According to r²SCAN, AgKS₃Zr (P2₁/m, no. 11) has a r2SCAN band gap without spin-orbit coupling of 1.09 eV.

At the r²SCAN level, C₁₂H₁₀Cl₃P (C2/c, no. 15) shows a r2SCAN band gap without spin-orbit coupling of 3.79 eV.

At the r²SCAN level, C₁₉H₁₆ClNO₃ (P2₁, no. 4) shows a r2SCAN band gap without spin-orbit coupling of 2.27 eV.

According to r²SCAN, C13H14FNO2S2Si (P-1) has a r2SCAN band gap without spin-orbit coupling of 3.14 eV.

At the r²SCAN level, Na₂S₄W (I4̄2m, no. 121) shows a r2SCAN band gap without spin-orbit coupling of 1.51 eV.

According to r²SCAN, Li₃Mg₂O₆Ta (C2/m, no. 12) has a r2SCAN band gap without spin-orbit coupling of 4.87 eV.

At the r²SCAN level, Ba₃O₄Pb (C2/m, no. 12) shows a r2SCAN band gap without spin-orbit coupling of 2.50 eV.

According to r²SCAN, Ba₃Br₅Cl (C2/c, no. 15) has a r2SCAN band gap without spin-orbit coupling of 5.27 eV.

At the r²SCAN level, BaTa2O3(PO4)2 (R-3m) shows a r2SCAN band gap without spin-orbit coupling of 3.29 eV.

At the r²SCAN level, Na2BaH4 (Cmcm) shows a r2SCAN band gap without spin-orbit coupling of 3.32 eV.

According to r²SCAN, CdCsH₅K₂ (I4/mcm, no. 140) has a r2SCAN band gap without spin-orbit coupling of 3.26 eV.

According to r²SCAN, AgO₈W₂Y (P1, no. 1) has a r2SCAN band gap without spin-orbit coupling of 2.39 eV.

At the r²SCAN level, SSn (P1̄, no. 2) shows a r2SCAN band gap without spin-orbit coupling of 0.77 eV. Experiment gives SSn (Pnma) a band gap of 1.07 eV.

According to r²SCAN, Hg₂InRbTe₄ (I222, no. 23) has a r2SCAN band gap without spin-orbit coupling of 1.51 eV.

At the r²SCAN level, LaAgO2 (P63/mmc) shows a r2SCAN band gap without spin-orbit coupling of 3.31 eV.

At the r²SCAN level, AgBaBiCa (F4̄3m, no. 216) shows a r2SCAN band gap without spin-orbit coupling of 0.15 eV.

At the r²SCAN level, Ag₂BaSb₂Sr (P3̄m1, no. 164) shows a r2SCAN band gap without spin-orbit coupling of 0.25 eV.

At the r²SCAN level, Ag₃F₁₂La (R3̄c, no. 167) shows a r2SCAN band gap without spin-orbit coupling of 2.01 eV.

According to r²SCAN, B₂MgS₄ (P2₁/c, no. 14) has a r2SCAN band gap without spin-orbit coupling of 3.37 eV.

According to r²SCAN, CaZnPF (P4/nmm) has a r2SCAN band gap without spin-orbit coupling of 1.56 eV.

According to r²SCAN, O₂Se₂SnSr₂ (C2/m, no. 12) has a r2SCAN band gap without spin-orbit coupling of 2.30 eV.

According to r²SCAN, MgSnTe2 (P3m1) has a r2SCAN band gap without spin-orbit coupling of 1.57 eV.

At the r²SCAN level, C₁₀H₈CdN₆Se₂ (P2₁/c, no. 14) shows a r2SCAN band gap without spin-orbit coupling of 2.78 eV.

According to r²SCAN, C₉H₇AgN₂ (P2₁, no. 4) has a r2SCAN band gap without spin-orbit coupling of 3.10 eV.